Calculated properties

r²SCAN gives Ga5Al3Ca2 [Amm2] (ε_biax = +1% in the (010) plane) a volume of 20.7 Å³ per atom.
r²SCAN gives H-type La2Si2O7 [P-1] (+1.5% uniaxial strain along [010]) a longest distance from Si to its first shell of neighbours of 1.671 Å and a mean transverse strain of -0.222 %.
GGA-PBEsol predicts that AlGa3BN5 [R3m] has a hole mass (harmonic mean over directions) of 0.567 m_e.
vdW-DF3-opt1 predicts that CI2Se4 [Pna21] (external pressure of 2 GPa) has a hole mass (harmonic mean over directions) of 1.562 m_e.